Simulation summary

According to HSE06, tetragonal intermetallic YPtAuAg (I-4m2) (+1% uniaxial strain along [001]) has a calculated Eg of 0.0 eV.
At the AM05 level, monoclinic Cd2 Cu4 Ge1 S8 Si1 (Pm) (remark: doubtful: it includes the strain energy of another functional's geometry) shows a heat of formation of -0.4 eV per atom.
At the PBEsol level, triclinic Cu2 S3 Se1 Si1 Sr1 (P1) (-0.8% biaxial strain in the (001) plane) (remark: without LO-TO splitting) shows a highest phonon wavenumber at q = 0 (without LO–TO splitting) of 497 cm^-1.
At the PBEsol level, orthorhombic Au1 B1 O2 (Fmmm) shows a lowest q = 0 optical phonon frequency ν_opt (minus sign if imaginary) of 85.89 cm^-1.